Calculated properties

Calculations on an O vacancy near the interface of SiO2 on Si0.75Ge0.25(110) strained to Si (5.5 Å into the amorphous SiO2 from interface 2, at a site bonded to 2 Si) with TASK (remark: one site in one model; one charge is only metastable; not converged with the cell's size; the same calculation in HSE06 missed its lab check) yield a transition level above valence band of Si0.75Ge0.25 (+2/+1) of -0.94 eV and a transition level above valence band of Si0.75Ge0.25 (+2/0) of -1.51 eV.
With PBE0-D3(BJ)/SMD//B3LYP-D4 with no outer waters, we obtain for the aqueous half-reaction [RuO2F(OH)(H2O)] + H2O + 2 H⁺ + 2 e⁻ ⇌ [RuF(OH)3(H2O)2] (remark: the same calculation in ωB97M-V/SMD missed its lab check; the method's mean absolute error on like measurements is 0.38 V) a standard reduction potential vs SHE of 1.14 V.
Calculations on an interstitial H atom close to the interface of a-Al2O3 with bixbyite-type In2O3(001) (4.9 Å from interface 2 in a-Al2O3, bonded to 1 O for q = +1 and to 2 Al for q = -1) with TASK (remark: one site in one model; a metastable level in HSE06; the same calculation in HSE06 missed its lab check) yield a transition level above valence band of bixbyite In2O3 (0/-1) of 1.64 eV.
With TASK on r²SCAN geometries, we obtain for F-43m InAs containing 5.6×10²⁰ cm⁻³ of Bi_As defects (3.12% of As sites) (periodically arranged neutral impurities, cell dimensions from r2SCAN+rVV10 for the undoped crystal, no spin-orbit interaction) (remark: not checked against measurements) a number of free carriers per dopant in the host's bands of 0.00.
Calculations on the gas-phase dissociative ionization e⁻ + MgH(vinyl) → Mg(vinyl)⁺ + H + 2 e⁻ with ωB97M-V//ωB97X-D3(BJ) (remark: not checked against measurements) yield a thermochemical threshold energy at 0 K of 9.68 eV.
Calculations on an O atom (bonded to 2 In and 1 Ga; 1.94 Å from the defect) at interstitial H (charge -1; as a hydroxyl; nearest metals In at 2.7 Å, In at 2.7 Å, In at 2.9 Å, In at 3.0 Å and Ga at 3.0 Å) in amorphous 3:1:1 indium-gallium-zinc oxide with LAK on r²SCAN geometries (remark: such values missed their lab check; a learned potential made the glass; metals trap two of the electrons, and in HSE06 such forms are almost never as stable as charge +1; the sign means little, as η is near 1) yield a quadrupole coupling C_Q of ¹⁷O of -2.87 MHz.
With r²SCAN on r²SCAN+rVV10 geometries, we obtain for an F atom (bonded to C, and to Al of the surface) of intact adsorbed CF4 on clean α-Al2O3(0001) (at a coverage of 0.73/nm²) a Bader charge of F (ground state) of -0.69 e, a Bader charge of F (with the core hole, counting its charge) of 0.03 e and an adsorbate's gain of Bader electrons with the core hole (which overstates the charge transfer) of 0.08.
Calculations on amorphous SiO2 with one added Ir atom (q = 0, ensemble mean over amorphous models, lowest-energy site in each) with r2SCAN (remark: this method missed its lab check; a learned potential made the glass) yield a distance from Ir to its nearest atom of 1.91 Å.